First-principles data

Q: What does BEEF-vdW on rev-vdW-DF2 geometries give for an ordered monolayer of the alcohol C10H5F17O (R-OH → RO* + ½ H2, R = 1H,1H,2H,2H-perfluorodecyl) on clean (100) facet of TiN (Γ = 2.8 molecules nm⁻², 1/cell) (remark: this kind of calculation missed its lab check; such changes were mostly too negative)?
A: The ΔWF upon coating is 0.92 eV.

Task: estimate the HISS result for a Ti-on-Zr substitution (Ti(Zr)) in m-ZrO₂ (total magnetic moment 0 μB for q = 0 and 1 μB for q = -1) (remark: such values missed their lab check).
Answer: spectral width of the emission at T = 0 K (e⁻ capture, initial q = 0) 0.66 eV

Task: estimate the DFT (PBEsol) result for W substitution for Mo at the (114)[11̄0] symmetric tilt GB in C11b-type MoSi₂ (0.81 nm² per solute atom) (remark: not checked against measurements; the fracture surfaces are metastable).
Answer: Rice-Wang strengthening energy per solute atom (positive = strengthening, negative = embrittling), solute left at its as-cleaved site 0.28 eV

Q: What does RPBE//r²SCAN+rVV10 give for the reaction H2 → H* + H* (dissociative adsorption) on bare AlN(101̄0) facet (surface cell area 0.93 nm²) (remark: not checked against measurements)?
A: The pre-reaction adsorption energy, negative when bound is -0.06 eV, the reaction energy from separated reactants to product is -1.10 eV and the product energy referenced to the separated reactants, at the energetically preferred site found is -1.41 eV.